DFT results

breaking of the Si-O bond in a cluster model of SiO₂, Si(OH)₂F-OSiH₃, on reaction with OH⁻ in the aqueous phase, associative attack at 1 molar etchant, with 2 more water molecules included explicitly | LC-ωPBE-D3(BJ)/SMD//B3LYP-D4 (remark: this method missed its lab check) | Gibbs energy barrier at 25 °C (largest rise from the reactants or any minimum reached first): 58.2 kJ/mol | log10 of the Eyring rate per bond in s⁻¹ (25 °C, 1 mol/L of etchant): 2.6